{"formula": "Fe2SbCl8", "sg": "C2/m", "case": "Sb-121 Mossbauer data", "xc": "r²SCAN+rVV10", "δ(Sb) relative to InSb [mm/s]": -9.81, "eQV_zz(Sb) [mm/s]": 2.69, "electric field gradient V_zz at Sb [×10²¹ V/m²]": -6.15, "η of the EFG at Sb": 0.13}
{"formula": "AuBiSb2", "sg": "C2/m", "case": "121Sb Mössbauer spectrum", "xc": "r²SCAN+rVV10", "δ(Sb) relative to InSb [mm/s]": -1.82, "eQV_zz(Sb) [mm/s]": 2.78, "electric field gradient V_zz at Sb [×10²¹ V/m²]": -6.34, "η of the EFG at Sb": 0.16}
{"formula": "KSbNO3F3", "sg": "Pbca", "case": "Sb-121 Mossbauer data", "xc": "r2SCAN", "δ(Sb) relative to InSb [mm/s]": -6.47, "eQV_zz(Sb) [mm/s]": 15.23, "electric field gradient V_zz at Sb [×10²¹ V/m²]": -34.7, "η of the EFG at Sb": 0.02}
{"formula": "Au2GeSb", "sg": "R-3m", "case": "121Sb Mössbauer spectrum", "xc": "r2SCAN", "δ(Sb) relative to InSb [mm/s]": -2.63, "eQV_zz(Sb) [mm/s]": 1.32, "electric field gradient V_zz at Sb [×10²¹ V/m²]": -3.01, "η of the EFG at Sb": 0.00}
{"formula": "Nb3SbP6O24", "sg": "R3", "case": "Sb-121 Mossbauer data", "xc": "r2SCAN", "δ(Sb) relative to InSb [mm/s]": -12.66, "eQV_zz(Sb) [mm/s]": 1.72, "electric field gradient V_zz at Sb [×10²¹ V/m²]": -3.92, "η of the EFG at Sb": 0.00}
{"formula": "Cu2Pd9Sb", "sg": "P4/mmm", "case": "Sb-121 Mossbauer data", "xc": "r2SCAN", "δ(Sb) relative to InSb [mm/s]": 0.72, "eQV_zz(Sb) [mm/s]": 0.80, "electric field gradient V_zz at Sb [×10²¹ V/m²]": -1.83, "η of the EFG at Sb": 0.00}
{"formula": "LiNa2SbCl6", "sg": "R3", "case": "Sb-121 Mossbauer data", "xc": "r²SCAN+rVV10", "δ(Sb) relative to InSb [mm/s]": -10.87, "eQV_zz(Sb) [mm/s]": 0.03, "electric field gradient V_zz at Sb [×10²¹ V/m²]": -0.074, "η of the EFG at Sb": 0.00}
{"formula": "InAu4GeSb2", "sg": "Fmmm", "case": "Sb-121 Mossbauer data", "xc": "r2SCAN", "δ(Sb) relative to InSb [mm/s]": -1.54, "eQV_zz(Sb) [mm/s]": -1.08, "electric field gradient V_zz at Sb [×10²¹ V/m²]": 2.45, "η of the EFG at Sb": 0.16}
{"formula": "Cr2MnSbO8", "sg": "Cmmm", "case": "Sb-121 Mossbauer data", "xc": "r2SCAN", "δ(Sb) relative to InSb [mm/s]": 7.98, "eQV_zz(Sb) [mm/s]": -3.70, "electric field gradient V_zz at Sb [×10²¹ V/m²]": 8.44, "η of the EFG at Sb": 0.48}
{"formula": "RbMgSbSe3", "sg": "P21/m", "case": "121Sb Mössbauer spectrum", "xc": "r²SCAN+rVV10", "δ(Sb) relative to InSb [mm/s]": -7.28, "eQV_zz(Sb) [mm/s]": 6.12, "electric field gradient V_zz at Sb [×10²¹ V/m²]": -14.0, "η of the EFG at Sb": 0.03}
{"formula": "NpRbSbO6", "sg": "Imma", "case": "Sb-121 Mossbauer data", "xc": "r2SCAN", "δ(Sb) relative to InSb [mm/s]": 8.38, "eQV_zz(Sb) [mm/s]": 2.53, "electric field gradient V_zz at Sb [×10²¹ V/m²]": -5.76, "η of the EFG at Sb": 0.04}
{"formula": "InSbO3", "sg": "R-3", "case": "Sb-121 Mossbauer data", "xc": "r²SCAN+rVV10", "δ(Sb) relative to InSb [mm/s]": -2.49, "eQV_zz(Sb) [mm/s]": 14.07, "electric field gradient V_zz at Sb [×10²¹ V/m²]": -32.1, "η of the EFG at Sb": 0.00}
{"formula": "ZrAlSbO6", "sg": "P42nm", "case": "Sb-121 Mossbauer data", "xc": "r2SCAN", "δ(Sb) relative to InSb [mm/s]": 8.43, "eQV_zz(Sb) [mm/s]": 2.00, "electric field gradient V_zz at Sb [×10²¹ V/m²]": -4.57, "η of the EFG at Sb": 0.24}
{"formula": "LaTl3Sb2Te6", "sg": "C2/m", "case": "Sb-121 Mossbauer data", "xc": "r²SCAN+rVV10", "δ(Sb) relative to InSb [mm/s]": -6.77, "eQV_zz(Sb) [mm/s]": 1.32, "electric field gradient V_zz at Sb [×10²¹ V/m²]": -3.01, "η of the EFG at Sb": 0.28}
{"formula": "Pd7SrSb2P2", "sg": "C2/m", "case": "Sb-121 Mossbauer data", "xc": "r2SCAN", "δ(Sb) relative to InSb [mm/s]": -0.62, "eQV_zz(Sb) [mm/s]": 4.56, "electric field gradient V_zz at Sb [×10²¹ V/m²]": -10.4, "η of the EFG at Sb": 0.72}
{"formula": "K3SbI6", "sg": "P21/c", "case": "121Sb Mössbauer spectrum", "xc": "r²SCAN+rVV10", "δ(Sb) relative to InSb [mm/s]": -8.62, "eQV_zz(Sb) [mm/s]": -0.92, "electric field gradient V_zz at Sb [×10²¹ V/m²]": 2.10, "η of the EFG at Sb": 0.18}
{"formula": "TiNa2Sb2S6", "sg": "C2/m", "case": "Sb-121 Mossbauer data", "xc": "r2SCAN", "δ(Sb) relative to InSb [mm/s]": -7.82, "eQV_zz(Sb) [mm/s]": -1.74, "electric field gradient V_zz at Sb [×10²¹ V/m²]": 3.96, "η of the EFG at Sb": 0.18}
{"formula": "AuSbS", "sg": "P213", "case": "Sb-121 Mossbauer data", "xc": "r2SCAN", "δ(Sb) relative to InSb [mm/s]": -3.30, "eQV_zz(Sb) [mm/s]": -6.88, "electric field gradient V_zz at Sb [×10²¹ V/m²]": 15.7, "η of the EFG at Sb": 0.00}
{"formula": "Na8Sb2Po", "sg": "Immm", "case": "Sb-121 Mossbauer data", "xc": "r²SCAN+rVV10", "δ(Sb) relative to InSb [mm/s]": 1.27, "eQV_zz(Sb) [mm/s]": 2.25, "electric field gradient V_zz at Sb [×10²¹ V/m²]": -5.13, "η of the EFG at Sb": 0.37}
{"formula": "Ba3Sr3Sb4As2", "sg": "P-62m", "case": "121Sb Mössbauer spectrum", "xc": "r²SCAN+rVV10", "δ(Sb) relative to InSb [mm/s]": 0.35, "eQV_zz(Sb) [mm/s]": -21.37, "electric field gradient V_zz at Sb [×10²¹ V/m²]": 48.7, "η of the EFG at Sb": 0.00}
{"formula": "Mg23La6Sb", "sg": "Fm-3m", "case": "Sb-121 Mossbauer data", "xc": "r2SCAN", "δ(Sb) relative to InSb [mm/s]": 0.86, "eQV_zz(Sb) [mm/s]": 0.00}
{"formula": "Cr3SbP4O16", "sg": "Pm", "case": "Sb-121 Mossbauer data", "xc": "r2SCAN", "δ(Sb) relative to InSb [mm/s]": -12.38, "eQV_zz(Sb) [mm/s]": 4.98, "electric field gradient V_zz at Sb [×10²¹ V/m²]": -11.4, "η of the EFG at Sb": 0.26}
{"formula": "Ti5Si2Sb2", "sg": "Cmce", "case": "Sb-121 Mossbauer data", "xc": "r2SCAN", "δ(Sb) relative to InSb [mm/s]": 1.28, "eQV_zz(Sb) [mm/s]": -3.93, "electric field gradient V_zz at Sb [×10²¹ V/m²]": 8.96, "η of the EFG at Sb": 0.71}
{"formula": "Pd2LaSrSb2", "sg": "P63/mmc", "case": "Sb-121 Mossbauer data", "xc": "r²SCAN+rVV10", "δ(Sb) relative to InSb [mm/s]": 1.83, "eQV_zz(Sb) [mm/s]": 5.74, "electric field gradient V_zz at Sb [×10²¹ V/m²]": -13.1, "η of the EFG at Sb": 0.00}